Simulation summary

Ba2EuI6 (P-62m) | r2SCAN+rVV10 | energy offset ΔE to the next same-spin valence band 0.00 eV | E_VBM − E_VBM(opposite spin) 2.25 eV
C10H10BiBr5N2 (P-1) | r2SCAN+rVV10 | m_h* (14° from a) 7.3 mₑ | effective mass of holes at 13° to the ab-plane normal 24 mₑ | effective hole mass at 19 degrees from the direction perpendicular to the a–c plane 32 mₑ